Calculated properties

Q: What does r2SCAN+rVV10 give for a (0001) slab of Sn2Te3 (P-3m1)?
A: The E_surf is 0.19 J/m².

Q: What does r2SCAN+rVV10 give for BaCa2P2 (P-3m1)?
A: The shear modulus of elasticity is 25 GPa and the E-modulus is 63 GPa.

Q: What does derived from HSE06, and from the Bethe-Salpeter equation (on r2SCAN's bands, from G0W0's gap), with any spin-orbit correction give for OPr2S2 (P21/c)?
A: The optical gap (first bright exciton, SOC-corrected) is 3.56 eV.

Q: What does r2SCAN, with PBEsol+U's ε∞ give for Tl2MnSnTe4 (I-42m)?
A: The ε(0) is 36.8.

Task: estimate the Boltzmann equation in the hybrid HSE06 result for AgHg2InS4 (Cm).
Answer: coherence fraction κ_C/κ_L at 300 K (HSE06, BTE) 18.50 %, ratio of maximum to minimum directional lattice thermal conductivity at 300 K from the Boltzmann transport equation with HSE06 1.84, lowest directional lattice thermal conductivity at 300 K from the Boltzmann transport equation with HSE06 0.45 W/(m K), mean relative phonon linewidth at 300 K (BTE, HSE06) 6.59 % and directionally averaged HSE06 κ_L at 300 K 0.60 W/(m K)

Task: estimate the anisotropic Eliashberg theory in r2SCAN result for AsIn4Se3 (I4/mmm).
Answer: anisotropic Eliashberg T_c (r2SCAN, with any spin-orbit correction) 3.6 K

Q: What does HSE06+D3 give for AsCuO4Pb (P-1)?
A: The net spin moment is 0.00 μB per atom.

Q: What does r²SCAN give for F7HfPr (P21)?
A: The enthalpy of formation is -4.21 eV per atom.

Q: What does PBEsol, from the optical spectrum give for CaN2Ta (R-3m) (wavelength: 633, thickness: 10)?
A: The Drude plasma energy ħω_p is 5.44 eV.

Task: estimate the r2SCAN+rVV10 result for CuGaGeS4 (I-4).
Answer: enthalpy of formation -0.58 eV per atom

Q: What does Boltzmann equation in r2SCAN give for Ca4O9Ta2 (P-3c1)?
A: The fraction of the phonon thermal conductivity carried by interband tunneling at 300 K (r2SCAN BTE) is 10.31 %, the anisotropy factor κ_lat(max)/κ_lat(min) at T = 300 K from the BTE with the r2SCAN meta-GGA is 1.07, the smallest principal value of the lattice thermal conductivity tensor at 300 K from the Boltzmann transport equation with r²SCAN is 4.74 W/(m K), the average phonon broadening relative to mode frequency at 300 K from the BTE with the r2SCAN functional is 2.04 % and the avg. lattice thermal conductivity (LTC) at 300 K with the r2SCAN meta-GGA is 4.86 W/(m K).

Task: estimate the HSE06 with spin-orbit coupling where it matters, at 300 K result for 3R-AgGaO2.
Answer: m*_DOS,e (HSE06) 0.38 m_0